Simulation summary

| compound | space group | system | method | result |
|---|---|---|---|---|
| tetragonal Pb4Fe3O8Cl | P4/mmm | at 6 GPa | r²SCAN | magnetic moment 0.9 μB/atom |
| cubic La-Sn compound LaSn | Pm-3m | - | r²SCAN | formation energy -0.7 eV/atom |